Relaxed structures from a DFT study of the reaction OH* + EtOH → OEt* + H2O (surface group's replacement) on hydroxylated wurtzite ZnO(0001), with 5.6 bridging OH per nm²

They can include metastable forms and reference structures, such as a clean host or a free molecule. Learned potentials proposed many of the starting structures, and made any amorphous part.

A slab (C2H18O55Zn48), relaxed in r2SCAN+rVV10 with the first 54 atoms held:
123
Lattice="11.174 0 0 -5.587 9.677 0 0 0 30" pbc="T T F"
H 0.863 1.576 6
H 6.45 1.576 6
H 0.863 4.802 6
H 6.45 4.801 6
H 0.863 8.027 6
H 6.45 8.027 6
O 0.86 1.577 6.964
O 6.447 1.577 6.964
O 3.672 3.197 6.997
O 9.259 3.197 6.997
O 0.86 4.803 6.964
O 6.447 4.803 6.964
O -1.915 6.423 6.997
O 3.672 6.423 6.997
O 0.86 8.028 6.964
O 6.447 8.029 6.964
O -1.915 9.648 6.997
O 3.672 9.649 6.997
Zn 4.475 1.585 7.592
Zn 10.062 1.585 7.592
Zn 1.898 3.19 7.625
Zn 7.486 3.19 7.625
Zn -1.112 4.81 7.592
Zn 4.475 4.81 7.592
Zn -3.689 6.416 7.625
Zn 1.899 6.416 7.625
Zn -1.112 8.036 7.592
Zn 4.475 8.036 7.592
Zn -3.689 9.642 7.625
Zn 1.898 9.642 7.625
O 4.606 1.587 9.586
O 10.193 1.587 9.586
O 1.751 3.179 9.559
O 7.339 3.179 9.559
O -0.981 4.812 9.586
O 4.606 4.812 9.586
O 1.752 6.405 9.559
O 7.339 6.405 9.559
O -0.981 8.038 9.586
O 4.606 8.038 9.586
O -3.836 9.63 9.559
O 1.751 9.63 9.559
Zn 3.638 3.2 10.166
Zn 9.225 3.2 10.166
Zn -1.949 6.425 10.166
Zn 3.638 6.425 10.166
Zn -1.949 9.651 10.166
Zn 3.638 9.651 10.166
Zn 0.864 1.565 10.272
Zn 6.451 1.565 10.272
Zn 0.864 4.791 10.272
Zn 6.451 4.79 10.272
Zn 0.864 8.016 10.272
Zn 6.451 8.016 10.272
O 3.576 3.174 12.129
O 9.19 3.221 12.144
O -2.006 6.417 12.145
O 3.607 6.418 12.115
O -1.988 9.62 12.14
O 3.577 9.662 12.126
O 0.896 1.571 12.232
O 6.477 1.579 12.232
O 0.873 4.792 12.231
O 6.462 4.77 12.216
O 0.88 8.038 12.225
O 6.465 8.056 12.215
Zn 4.561 1.567 12.686
Zn 10.152 1.591 12.675
Zn 4.549 4.789 12.671
Zn -1.02 8.018 12.733
Zn 4.551 8.048 12.669
Zn -1.023 4.824 12.756
Zn 1.791 6.415 12.899
Zn 7.32 6.413 12.877
Zn 1.777 3.188 12.962
Zn 7.383 3.182 12.963
Zn -3.791 9.643 12.97
Zn 1.779 9.642 12.961
O 4.547 1.541 14.615
O 10.141 1.605 14.602
O 4.514 4.771 14.594
O 4.522 8.06 14.59
O -1.027 4.888 14.717
O -1.011 7.954 14.683
O 1.844 6.422 14.856
O 7.224 6.407 14.856
O 1.798 3.193 14.973
O 7.419 3.193 14.971
O -3.756 9.63 14.978
O 1.803 9.648 14.97
Zn -2.07 6.44 15.224
Zn -1.834 3.216 15.336
Zn 3.714 3.154 15.301
Zn 3.735 6.419 15.268
Zn 3.718 9.673 15.299
Zn -1.837 9.598 15.356
Zn 6.239 4.774 15.54
Zn 0.693 1.578 15.578
Zn 6.279 1.571 15.579
Zn 0.758 4.847 15.602
Zn 0.758 7.992 15.591
Zn 6.241 8.045 15.558
O -0.289 3.177 16.727
O 5.297 3.174 16.689
O 5.241 6.423 16.699
O -0.282 9.61 16.72
O 5.283 9.652 16.689
O 0.428 6.393 17.062
O -2.032 6.586 17.3
H -0.999 6.486 17.376
H -2.491 4.569 17.532
H 5.178 3.168 17.642
H 5.042 6.45 17.639
H 5.168 9.655 17.643
H -0.421 3.146 17.678
H -0.445 9.54 17.664
H 1.022 6.409 17.817
H 7.412 5.737 17.932
C -2.688 5.541 18.011
H -1.176 5.279 19.525
C -2.244 5.498 19.458
H -2.426 6.459 19.943
H 8.388 4.723 20.004

A slab (C2H18O55Zn48), relaxed in r2SCAN+rVV10 with the first 54 atoms held:
123
Lattice="11.174 0 0 -5.587 9.677 0 0 0 30" pbc="T T F"
H 0.863 1.576 6
H 6.45 1.576 6
H 0.863 4.802 6
H 6.45 4.801 6
H 0.863 8.027 6
H 6.45 8.027 6
O 0.86 1.577 6.964
O 6.447 1.577 6.964
O 3.672 3.197 6.997
O 9.259 3.197 6.997
O 0.86 4.803 6.964
O 6.447 4.803 6.964
O -1.915 6.423 6.997
O 3.672 6.423 6.997
O 0.86 8.028 6.964
O 6.447 8.029 6.964
O -1.915 9.648 6.997
O 3.672 9.649 6.997
Zn 4.475 1.585 7.592
Zn 10.062 1.585 7.592
Zn 1.898 3.19 7.625
Zn 7.486 3.19 7.625
Zn -1.112 4.81 7.592
Zn 4.475 4.81 7.592
Zn -3.689 6.416 7.625
Zn 1.899 6.416 7.625
Zn -1.112 8.036 7.592
Zn 4.475 8.036 7.592
Zn -3.689 9.642 7.625
Zn 1.898 9.642 7.625
O 4.606 1.587 9.586
O 10.193 1.587 9.586
O 1.751 3.179 9.559
O 7.339 3.179 9.559
O -0.981 4.812 9.586
O 4.606 4.812 9.586
O 1.752 6.405 9.559
O 7.339 6.405 9.559
O -0.981 8.038 9.586
O 4.606 8.038 9.586
O -3.836 9.63 9.559
O 1.751 9.63 9.559
Zn 3.638 3.2 10.166
Zn 9.225 3.2 10.166
Zn -1.949 6.425 10.166
Zn 3.638 6.425 10.166
Zn -1.949 9.651 10.166
Zn 3.638 9.651 10.166
Zn 0.864 1.565 10.272
Zn 6.451 1.565 10.272
Zn 0.864 4.791 10.272
Zn 6.451 4.79 10.272
Zn 0.864 8.016 10.272
Zn 6.451 8.016 10.272
O 3.593 3.175 12.124
O 9.193 3.235 12.142
O -1.962 6.4 12.136
O 3.612 6.383 12.129
O -2.044 9.644 12.097
O 3.56 9.629 12.128
O 0.855 1.58 12.215
O 6.488 1.598 12.239
O 6.473 4.826 12.24
O 0.894 8.041 12.233
O 6.456 8.025 12.215
O 0.882 4.775 12.255
Zn 4.551 1.547 12.667
Zn 10.12 1.579 12.676
Zn 4.562 4.765 12.721
Zn 4.549 8.026 12.684
Zn -1.045 8.06 12.65
Zn -1.017 4.813 12.81
Zn 7.393 3.221 12.939
Zn 1.798 6.408 12.882
Zn 7.402 6.45 12.924
Zn -3.837 9.647 12.942
Zn 1.802 3.14 12.953
Zn 1.771 9.66 12.971
O 4.544 1.447 14.567
O 9.992 1.548 14.577
O 4.481 7.979 14.607
O -1.055 8.143 14.553
O 4.553 4.676 14.668
O -0.976 4.857 14.793
O 1.83 6.408 14.896
O -3.707 6.508 14.916
O -3.928 9.654 14.9
O 1.836 3.081 14.963
O 7.397 3.299 14.964
O 1.711 9.67 15.044
Zn 3.751 6.335 15.296
Zn 3.666 9.601 15.348
Zn 3.764 3.035 15.411
Zn 9.314 3.183 15.433
Zn 0.887 4.72 15.394
Zn 6.364 4.927 15.439
Zn -1.797 6.544 15.376
Zn 0.707 7.988 15.392
Zn -2.028 9.645 15.398
Zn 6.288 1.694 15.459
Zn 0.55 1.512 15.603
Zn 6.237 8.034 15.57
O 5.378 6.309 16.644
O 5.179 9.485 16.701
O 5.156 2.659 16.846
O -0.581 2.682 16.862
O -0.433 7.127 16.885
H -0.842 7.92 17.311
O -1.594 9.575 17.28
H 4.803 1.92 17.371
H -0.21 3.412 17.373
O 0.804 5.084 17.437
H 0.307 6.003 17.41
H 2.835 5.518 17.524
H 10.656 0.06 17.621
H 5.316 6.24 17.6
H 2.386 3.043 17.794
H -2.366 9.602 17.852
C 2.031 5.127 18.169
C 2.377 3.735 18.642
H 1.92 5.819 19.01
H 3.366 3.71 19.1
H 1.636 3.377 19.359

A slab (C2H18O55Zn48), relaxed in r2SCAN+rVV10 with the first 54 atoms held:
123
Lattice="11.174 0 0 -5.587 9.677 0 0 0 30" pbc="T T F"
H 0.863 1.576 6
H 6.45 1.576 6
H 0.863 4.802 6
H 6.45 4.801 6
H 0.863 8.027 6
H 6.45 8.027 6
O 0.86 1.577 6.964
O 6.447 1.577 6.964
O 3.672 3.197 6.997
O 9.259 3.197 6.997
O 0.86 4.803 6.964
O 6.447 4.803 6.964
O -1.915 6.423 6.997
O 3.672 6.423 6.997
O 0.86 8.028 6.964
O 6.447 8.029 6.964
O -1.915 9.648 6.997
O 3.672 9.649 6.997
Zn 4.475 1.585 7.592
Zn 10.062 1.585 7.592
Zn 1.898 3.19 7.625
Zn 7.486 3.19 7.625
Zn -1.112 4.81 7.592
Zn 4.475 4.81 7.592
Zn -3.689 6.416 7.625
Zn 1.899 6.416 7.625
Zn -1.112 8.036 7.592
Zn 4.475 8.036 7.592
Zn -3.689 9.642 7.625
Zn 1.898 9.642 7.625
O 4.606 1.587 9.586
O 10.193 1.587 9.586
O 1.751 3.179 9.559
O 7.339 3.179 9.559
O -0.981 4.812 9.586
O 4.606 4.812 9.586
O 1.752 6.405 9.559
O 7.339 6.405 9.559
O -0.981 8.038 9.586
O 4.606 8.038 9.586
O -3.836 9.63 9.559
O 1.751 9.63 9.559
Zn 3.638 3.2 10.166
Zn 9.225 3.2 10.166
Zn -1.949 6.425 10.166
Zn 3.638 6.425 10.166
Zn -1.949 9.651 10.166
Zn 3.638 9.651 10.166
Zn 0.864 1.565 10.272
Zn 6.451 1.565 10.272
Zn 0.864 4.791 10.272
Zn 6.451 4.79 10.272
Zn 0.864 8.016 10.272
Zn 6.451 8.016 10.272
O 3.598 3.169 12.131
O 9.204 3.233 12.135
O -1.976 6.4 12.14
O 3.61 6.395 12.122
O 3.558 9.633 12.127
O -2.038 9.655 12.105
O 0.859 1.572 12.215
O 6.48 1.595 12.247
O 6.476 4.823 12.228
O 0.885 8.043 12.232
O 6.465 8.016 12.218
O 0.884 4.777 12.251
Zn 4.551 1.546 12.704
Zn 10.123 1.578 12.677
Zn 4.568 4.778 12.698
Zn 4.557 8.033 12.678
Zn -1.055 8.056 12.652
Zn -1.018 4.818 12.801
Zn 1.796 3.141 12.938
Zn 7.402 3.226 12.924
Zn 1.798 6.413 12.874
Zn -3.835 9.638 12.948
Zn 7.39 6.432 12.957
Zn 1.772 9.655 12.967
O 4.546 1.464 14.628
O 10.004 1.548 14.578
O 4.544 4.718 14.633
O 4.488 8.003 14.597
O -1.072 8.138 14.557
O -0.965 4.862 14.779
O 7.434 3.292 14.927
O 1.829 6.422 14.881
O 7.438 6.459 14.95
O -3.923 9.646 14.909
O 1.829 3.085 14.954
O 1.706 9.664 15.049
Zn 3.749 6.364 15.284
Zn 3.665 9.608 15.35
Zn 6.322 1.708 15.417
Zn 3.748 3.085 15.352
Zn -1.835 3.191 15.419
Zn 0.892 4.734 15.383
Zn -1.825 6.53 15.374
Zn 0.688 7.979 15.388
Zn -2.029 9.635 15.43
Zn 6.316 4.853 15.541
Zn 0.558 1.504 15.603
Zn 6.237 8.017 15.577
O 5.318 3.009 16.701
O 5.332 6.338 16.659
O 5.168 9.486 16.709
O -0.552 2.697 16.858
O -0.449 7.069 16.871
H -0.874 7.859 17.304
O -1.577 9.417 17.284
H -0.159 3.411 17.374
O 0.871 5.1 17.428
H 0.274 5.977 17.385
H 10.656 0.09 17.622
H 5.169 2.68 17.593
H 5.238 6.336 17.615
H 2.85 4.658 17.714
H 2.469 6.389 17.695
H -2.287 9.614 17.899
C 2.119 5.407 18.047
C 1.997 5.402 19.555
H 1.659 4.426 19.905
H 1.277 6.154 19.881
H 2.96 5.624 20.02

A slab (C2H18O55Zn48), relaxed in r2SCAN+rVV10 with the first 54 atoms held:
123
Lattice="11.174 0 0 -5.587 9.677 0 0 0 30" pbc="T T F"
H 0.863 1.576 6
H 6.45 1.576 6
H 0.863 4.802 6
H 6.45 4.802 6
H 0.863 8.027 6
H 6.45 8.027 6
O 0.86 1.577 6.964
O 6.447 1.577 6.964
O 3.672 3.197 6.997
O 9.259 3.197 6.997
O 0.86 4.803 6.964
O 6.447 4.803 6.964
O -1.915 6.423 6.997
O 3.672 6.423 6.997
O 0.86 8.028 6.964
O 6.447 8.029 6.964
O -1.915 9.648 6.997
O 3.672 9.648 6.997
Zn 4.475 1.585 7.592
Zn 10.062 1.585 7.592
Zn 1.898 3.19 7.626
Zn 7.486 3.19 7.626
Zn -1.112 4.81 7.592
Zn 4.475 4.81 7.592
Zn -3.688 6.416 7.626
Zn 1.898 6.416 7.626
Zn -1.112 8.036 7.592
Zn 4.475 8.036 7.592
Zn -3.688 9.642 7.626
Zn 1.898 9.642 7.626
O 4.606 1.587 9.586
O 10.193 1.587 9.586
O 1.752 3.179 9.559
O 7.339 3.179 9.559
O -0.981 4.812 9.586
O 4.606 4.812 9.586
O 1.752 6.405 9.559
O 7.339 6.405 9.559
O -0.981 8.038 9.586
O 4.606 8.038 9.586
O -3.836 9.63 9.559
O 1.752 9.63 9.559
Zn 3.638 3.2 10.166
Zn 9.225 3.2 10.166
Zn -1.949 6.425 10.166
Zn 3.638 6.425 10.166
Zn -1.949 9.651 10.166
Zn 3.638 9.651 10.166
Zn 0.864 1.565 10.272
Zn 6.451 1.565 10.272
Zn 0.864 4.791 10.272
Zn 6.451 4.79 10.272
Zn 0.864 8.016 10.272
Zn 6.451 8.016 10.272
O 3.584 3.154 12.134
O 9.212 3.234 12.141
O -1.984 6.436 12.15
O 3.642 6.398 12.098
O -1.99 9.608 12.144
O 3.559 9.654 12.14
O 0.87 1.595 12.222
O 0.862 4.766 12.214
O 6.481 4.805 12.211
O 0.872 8.04 12.237
O 6.451 8.036 12.209
O 6.48 1.582 12.256
Zn 4.553 1.549 12.702
Zn 10.136 1.588 12.691
Zn 4.568 4.768 12.669
Zn 4.545 8.039 12.68
Zn -1.019 4.846 12.791
Zn 1.808 6.385 12.805
Zn -1.023 8.019 12.805
Zn 7.405 3.219 12.912
Zn 7.362 6.432 12.916
Zn -3.826 9.651 12.902
Zn 1.783 3.192 12.98
Zn 1.769 9.632 12.983
O 10.067 1.585 14.621
O 4.574 4.685 14.587
O 4.478 8.026 14.602
O 4.563 1.457 14.651
O -1.016 4.926 14.744
O 1.926 6.315 14.722
O -0.976 8.017 14.772
O 7.453 3.27 14.919
O 7.294 6.462 14.887
O -3.884 9.665 14.872
O 1.824 3.176 14.981
O 1.731 9.628 15.074
Zn 3.736 3.105 15.332
Zn -1.806 3.251 15.344
Zn 3.759 6.334 15.261
Zn -1.985 9.594 15.314
Zn 3.697 9.636 15.339
Zn 6.359 1.686 15.401
Zn -1.996 6.458 15.443
Zn 6.282 4.828 15.538
Zn 0.866 7.808 15.483
Zn 6.225 8.051 15.522
Zn 0.655 1.589 15.557
Zn 0.79 4.849 15.662
O 5.35 3.028 16.674
O -0.267 3.144 16.71
O 5.235 6.317 16.672
O 5.286 9.593 16.706
O 0.682 6.441 16.933
O -1.971 9.372 17.33
H 7.97 4.499 17.419
H -0.157 6.52 17.415
O -2.017 6.936 17.384
H -1.995 8.259 17.42
H 5.248 2.876 17.617
H 5.007 6.224 17.6
H 2.794 0.024 17.705
H -0.398 3.106 17.661
H 5.126 9.523 17.651
H 7.206 6.794 18.065
C -2.954 6.451 18.321
C 8.234 4.938 18.39
H -1.944 4.58 18.658
H 7.515 4.567 19.124
H -2.708 6.86 19.312

A slab (C2H16O54Zn48), relaxed in r2SCAN+rVV10 with the first 54 atoms held:
120
Lattice="11.174 0 0 -5.587 9.677 0 0 0 30" pbc="T T F"
H 0.863 1.576 6
H 6.45 1.576 6
H 0.863 4.802 6
H 6.45 4.801 6
H 0.863 8.027 6
H 6.45 8.027 6
O 0.86 1.577 6.964
O 6.447 1.577 6.964
O 3.672 3.197 6.997
O 9.259 3.197 6.997
O 0.86 4.803 6.964
O 6.447 4.803 6.964
O -1.915 6.423 6.997
O 3.672 6.423 6.997
O 0.86 8.028 6.964
O 6.447 8.029 6.964
O -1.915 9.648 6.997
O 3.672 9.649 6.997
Zn 4.475 1.585 7.592
Zn 10.062 1.585 7.592
Zn 1.898 3.19 7.625
Zn 7.486 3.19 7.625
Zn -1.112 4.81 7.592
Zn 4.475 4.81 7.592
Zn -3.689 6.416 7.625
Zn 1.899 6.416 7.625
Zn -1.112 8.036 7.592
Zn 4.475 8.036 7.592
Zn -3.689 9.642 7.625
Zn 1.898 9.642 7.625
O 4.606 1.587 9.586
O 10.193 1.587 9.586
O 1.751 3.179 9.559
O 7.339 3.179 9.559
O -0.981 4.812 9.586
O 4.606 4.812 9.586
O 1.752 6.405 9.559
O 7.339 6.405 9.559
O -0.981 8.038 9.586
O 4.606 8.038 9.586
O -3.836 9.63 9.559
O 1.751 9.63 9.559
Zn 3.638 3.2 10.166
Zn 9.225 3.2 10.166
Zn -1.949 6.425 10.166
Zn 3.638 6.425 10.166
Zn -1.949 9.651 10.166
Zn 3.638 9.651 10.166
Zn 0.864 1.565 10.272
Zn 6.451 1.565 10.272
Zn 0.864 4.791 10.272
Zn 6.451 4.79 10.272
Zn 0.864 8.016 10.272
Zn 6.451 8.016 10.272
O 3.581 3.192 12.128
O 9.167 3.191 12.126
O -2.006 6.418 12.126
O 3.58 6.419 12.129
O -2.007 9.646 12.126
O 3.583 9.644 12.127
O 0.887 1.576 12.231
O 6.474 1.575 12.231
O 0.89 4.801 12.23
O 6.472 4.799 12.229
O 0.888 8.026 12.231
O 6.473 8.028 12.229
Zn 4.556 1.58 12.678
Zn 10.144 1.58 12.678
Zn -1.029 4.803 12.67
Zn 4.555 4.806 12.678
Zn -1.031 8.033 12.67
Zn 4.556 8.031 12.679
Zn 1.781 3.188 12.96
Zn 7.367 3.188 12.958
Zn 1.78 6.414 12.962
Zn 7.364 6.413 12.953
Zn -3.808 9.639 12.959
Zn 1.781 9.64 12.957
O 4.534 1.578 14.604
O 10.121 1.579 14.605
O -1.049 4.799 14.594
O 4.529 4.805 14.605
O -1.055 8.034 14.595
O 4.533 8.028 14.605
O 1.797 3.189 14.969
O 7.384 3.191 14.966
O 1.791 6.417 14.977
O 7.382 6.414 14.956
O -3.79 9.641 14.968
O 1.799 9.642 14.964
Zn 3.714 3.19 15.311
Zn 9.301 3.193 15.308
Zn -1.872 6.414 15.288
Zn 3.713 6.417 15.311
Zn -1.873 9.643 15.307
Zn 3.715 9.642 15.31
Zn 0.675 1.579 15.567
Zn 6.264 1.577 15.566
Zn 0.672 4.804 15.569
Zn 6.262 4.805 15.564
Zn 0.671 8.03 15.559
Zn 6.265 8.027 15.57
O -0.314 3.205 16.7
O 5.277 3.187 16.698
O -0.344 6.416 16.718
O 5.284 6.415 16.698
O -0.305 9.631 16.698
O 5.278 9.645 16.699
H 5.147 3.19 17.649
H -0.446 3.191 17.651
H 5.16 6.416 17.651
H -0.425 9.641 17.652
H 5.15 9.641 17.651
H -2.79 6.255 17.861
H -2.214 7.929 17.909
C -0.649 6.453 18.091
C -2.071 6.932 18.337
H -0.527 5.451 18.534
H 0.055 7.116 18.619
H -2.307 6.977 19.405

A slab (C2H16O54Zn48), relaxed in r2SCAN+rVV10 with the first 54 atoms held:
120
Lattice="11.174 0 0 -5.587 9.677 0 0 0 30" pbc="T T F"
H 0.863 1.576 6
H 6.45 1.576 6
H 0.863 4.802 6
H 6.45 4.801 6
H 0.863 8.027 6
H 6.45 8.027 6
O 0.86 1.577 6.964
O 6.447 1.577 6.964
O 3.672 3.197 6.997
O 9.259 3.197 6.997
O 0.86 4.803 6.964
O 6.447 4.803 6.964
O -1.915 6.423 6.997
O 3.672 6.423 6.997
O 0.86 8.028 6.964
O 6.447 8.029 6.964
O -1.915 9.648 6.997
O 3.672 9.649 6.997
Zn 4.475 1.585 7.592
Zn 10.062 1.585 7.592
Zn 1.898 3.19 7.625
Zn 7.486 3.19 7.625
Zn -1.112 4.81 7.592
Zn 4.475 4.81 7.592
Zn -3.689 6.416 7.625
Zn 1.899 6.416 7.625
Zn -1.112 8.036 7.592
Zn 4.475 8.036 7.592
Zn -3.689 9.642 7.625
Zn 1.898 9.642 7.625
O 4.606 1.587 9.586
O 10.193 1.587 9.586
O 1.751 3.179 9.559
O 7.339 3.179 9.559
O -0.981 4.812 9.586
O 4.606 4.812 9.586
O 1.752 6.405 9.559
O 7.339 6.405 9.559
O -0.981 8.038 9.586
O 4.606 8.038 9.586
O -3.836 9.63 9.559
O 1.751 9.63 9.559
Zn 3.638 3.2 10.166
Zn 9.225 3.2 10.166
Zn -1.949 6.425 10.166
Zn 3.638 6.425 10.166
Zn -1.949 9.651 10.166
Zn 3.638 9.651 10.166
Zn 0.864 1.565 10.272
Zn 6.451 1.565 10.272
Zn 0.864 4.791 10.272
Zn 6.451 4.79 10.272
Zn 0.864 8.016 10.272
Zn 6.451 8.016 10.272
O 3.582 3.193 12.127
O 9.167 3.192 12.127
O -2.007 6.419 12.127
O 3.585 6.419 12.125
O -2.006 9.645 12.127
O 3.582 9.645 12.127
O 0.886 1.574 12.231
O 6.473 1.575 12.231
O 0.886 4.8 12.23
O 6.475 4.8 12.231
O 0.886 8.027 12.23
O 6.475 8.027 12.231
Zn 4.556 1.58 12.678
Zn 10.143 1.581 12.679
Zn -1.033 4.806 12.674
Zn 4.558 4.806 12.677
Zn -1.032 8.032 12.674
Zn 4.558 8.032 12.678
Zn 1.78 3.186 12.955
Zn 7.367 3.187 12.961
Zn 1.784 6.414 12.95
Zn 7.365 6.413 12.959
Zn -3.807 9.639 12.96
Zn 1.781 9.64 12.956
O 4.531 1.579 14.604
O 10.118 1.582 14.605
O -1.06 4.807 14.6
O 4.534 4.804 14.603
O -1.057 8.03 14.601
O 4.534 8.033 14.603
O 1.795 3.19 14.965
O 7.382 3.187 14.969
O 1.805 6.415 14.955
O 7.379 6.414 14.969
O -3.791 9.642 14.969
O 1.796 9.639 14.965
Zn 3.712 3.193 15.308
Zn 9.3 3.194 15.313
Zn -1.879 6.419 15.306
Zn 3.717 6.418 15.311
Zn -1.874 9.643 15.313
Zn 3.713 9.644 15.309
Zn 0.677 4.808 15.543
Zn 0.678 8.024 15.55
Zn 0.672 1.58 15.569
Zn 6.26 1.574 15.569
Zn 6.26 4.8 15.572
Zn 6.26 8.03 15.571
O -0.313 3.205 16.7
O 5.272 3.193 16.7
O -0.312 6.42 16.694
O 5.271 6.421 16.701
O -0.313 9.638 16.7
O 5.273 9.649 16.699
H -0.443 3.197 17.652
H 5.143 3.206 17.652
H 5.133 6.427 17.652
H -0.442 9.663 17.652
H 5.142 9.652 17.651
C -0.306 6.407 18.097
H 1.536 5.301 18.273
H 1.745 7.058 18.257
H -0.936 5.584 18.473
H -0.74 7.341 18.49
C 1.109 6.246 18.625
H 1.139 6.251 19.718

A slab (C2H16O54Zn48), relaxed in r2SCAN+rVV10 with the first 54 atoms held:
120
Lattice="11.174 0 0 -5.587 9.677 0 0 0 30" pbc="T T F"
H 0.863 1.576 6
H 6.45 1.576 6
H 0.863 4.802 6
H 6.45 4.801 6
H 0.863 8.027 6
H 6.45 8.027 6
O 0.86 1.577 6.964
O 6.447 1.577 6.964
O 3.672 3.197 6.997
O 9.259 3.197 6.997
O 0.86 4.803 6.964
O 6.447 4.803 6.964
O -1.915 6.423 6.997
O 3.672 6.423 6.997
O 0.86 8.028 6.964
O 6.447 8.029 6.964
O -1.915 9.648 6.997
O 3.672 9.649 6.997
Zn 4.475 1.585 7.592
Zn 10.062 1.585 7.592
Zn 1.898 3.19 7.625
Zn 7.486 3.19 7.625
Zn -1.112 4.81 7.592
Zn 4.475 4.81 7.592
Zn -3.689 6.416 7.625
Zn 1.899 6.416 7.625
Zn -1.112 8.036 7.592
Zn 4.475 8.036 7.592
Zn -3.689 9.642 7.625
Zn 1.898 9.642 7.625
O 4.606 1.587 9.586
O 10.193 1.587 9.586
O 1.751 3.179 9.559
O 7.339 3.179 9.559
O -0.981 4.812 9.586
O 4.606 4.812 9.586
O 1.752 6.405 9.559
O 7.339 6.405 9.559
O -0.981 8.038 9.586
O 4.606 8.038 9.586
O -3.836 9.63 9.559
O 1.751 9.63 9.559
Zn 3.638 3.2 10.166
Zn 9.225 3.2 10.166
Zn -1.949 6.425 10.166
Zn 3.638 6.425 10.166
Zn -1.949 9.651 10.166
Zn 3.638 9.651 10.166
Zn 0.864 1.565 10.272
Zn 6.451 1.565 10.272
Zn 0.864 4.791 10.272
Zn 6.451 4.79 10.272
Zn 0.864 8.016 10.272
Zn 6.451 8.016 10.272
O 3.605 3.18 12.117
O 9.215 3.214 12.133
O 3.567 6.41 12.131
O 3.601 9.632 12.134
O -1.99 9.663 12.144
O 0.884 1.527 12.208
O 6.454 1.606 12.235
O 0.92 4.803 12.226
O 6.445 4.781 12.204
O -1.989 6.403 12.164
O 0.898 8.047 12.235
O 6.422 8.04 12.226
Zn -1.015 8.057 12.648
Zn 10.156 1.573 12.681
Zn -0.964 4.789 12.725
Zn 4.531 4.802 12.722
Zn 4.549 1.603 12.781
Zn 4.517 7.999 12.771
Zn 7.383 0.008 12.908
Zn 1.797 3.143 12.891
Zn 7.399 3.211 12.926
Zn 7.295 6.409 12.851
Zn 1.785 6.424 12.992
Zn -3.799 9.616 12.965
O 10.131 1.586 14.605
O 4.551 4.79 14.629
O -1.034 8.01 14.605
O 4.526 1.609 14.727
O -0.877 4.876 14.701
O 4.423 7.945 14.705
O 1.78 3 14.829
O 7.327 6.405 14.843
O 7.396 0.106 14.921
O 7.505 3.278 14.895
Zn -1.97 6.396 14.902
O 1.694 6.5 14.99
O -3.764 9.529 14.963
Zn -1.777 3.237 15.335
Zn 3.727 9.649 15.306
Zn 0.759 8.172 15.407
Zn -1.854 9.629 15.368
Zn 0.709 1.485 15.518
Zn 6.341 1.709 15.516
Zn 3.67 3.256 15.477
Zn 3.641 6.279 15.549
Zn 0.948 4.646 15.609
Zn 6.292 4.802 15.56
Zn 6.219 7.981 15.577
O 10.889 0.01 16.69
O 5.557 3.166 16.732
O -0.294 3.264 16.734
O 5.434 6.422 16.747
O -0.297 9.397 16.727
O 2.724 4.685 16.772
H 10.782 0.078 17.642
H 5.569 3.145 17.692
H -0.463 3.299 17.679
H 5.395 6.429 17.706
H -0.406 9.257 17.67
H 3.365 2.369 18.013
H 1.636 2.682 18.218
C 2.855 4.466 18.154
C 2.634 3.005 18.524
H 3.864 4.769 18.479
H 2.143 5.094 18.712
H 2.742 2.845 19.601
